Crystal; Symmetry; Case; Method; Remark; Result
Nb2IrPt5; I4/mmm, #139; [100] axis strained uniaxially by -1%; HSE06; -; calculated VBM–CBM gap 0.0 eV
Ga2AlPSb2; Imm2, #44; -; optB88-vdW; doubtful: it includes the strain energy of another functional's geometry; formation energy per atom -0.3 eV per atom
Cs2NaLiSe2; P-4m2; -; evGW@r²SCAN; -; calculated lowest direct band-gap energy E_dir 4.712 eV
Na2LiAlI4; I4/mmm, #139; -; WC; -; bulk elastic modulus 19 GPa